First-principles data

| formula | theory | remark | electron barrier [eV] | hole barrier [eV] |
|---|---|---|---|---|
| I4$_{1}$md NbP(001) deposited on P$\bar{4}$2$_{1}$m BaTe$_{3}$(100) | r²SCAN+rVV10 with HSE06 band edges | this method failed a lab check: a barrier's change between two metals on one substrate | 1.02 | 0.36 |